Computed values

compound & space group & case & theory & remark & theoretical Eg^dir [eV] \\
\hline
In2GaP3 (indium gallium phosphide) & P3m1, #156 & -0.75% biaxial strain parallel to (0001) & DD-RSH-CAM & - & 1.321 \\
CuAu-ordered GaAlN2 & P-4m2 & at 3 GPa & LDA & - & 2.991 \\
Cd3S2Se & Imm2, #44 & - & SCAN & - & 1.209 \\
Sn2Pb2S2TeSe & Pm, #6 & uniaxial [100] strain of +1.2% & r2SCAN+rVV10 & - & 1.066 \\
TiSi3C4 & P3m1, #156 & under uniaxial strain of +2.4% in the [0001] direction, other dimensions fixed & PBEsol & - & 1.260 \\
K5InO4 (potassium indium oxide) & P2/m, #10 & - & HSE06 & - & 0.896 \\
Al2CO & I-42d & +2% uniaxial strain along [100] & LDA & - & 2.155 \\
ordered InP0.8Sb0.2 & Imm2, #44 & (100) plane strained biaxially by -3.6%, remaining dimensions unchanged & optB86b-vdW & - & 0.342 \\
pyrochlore Lu2Ge2O7 & Fd-3m & - & r2SCAN & - & 4.460 \\
ordered InSe0.5S0.5 & Cm, #8 & uniaxial [010] strain of +1% & rev-vdW-DF2 & - & 1.248 \\
KCa4Sb3 & P4/mmm & - & r2SCAN & - & 0.688 \\
Ag2HgGeS3Te & Cm & +3% biaxial strain in the (001) plane & GW (G₀W₀@r2SCAN) & doubtful & 0.652 \\